According to r2SCAN, ordered Hg0.5Zn0.5S0.5Se0.5 (space group No. 6) has a mean electron mass of 0.08 m_e. At the LDA level, the yttrium bismuth molybdenum nitride YBiMo2N6 (space group No. 15) shows a mean electron mass of 0.68 m_e.